Simulation summary

When the B$_{\mathrm{Si}}$–Se$_{\mathrm{Si}}$ center in diamond cubic silicon (space group Fd$\bar{3}$m, cubic) (charge 0, spin 1/2, about Cs symmetry, nucleus: Se with 1 B at 2.38 Å and 3 Si at 2.51 to 2.54 Å, part of the defect, 2.53 Å from the atom with the most spin) is calculated with hybrid DFT (HSE06) (remark: probably depends on the cell's size; the isotropic part lacks core polarization; in a test radical the isotropic part was over 25% off the all-electron value), the principal value of A(⁷⁷Se) with the smallest absolute value is 1582 MHz, the ⁷⁷Se A-tensor principal component (middle by magnitude) is 1587 MHz and the largest-magnitude principal Se-77 HFCC is 1592 MHz.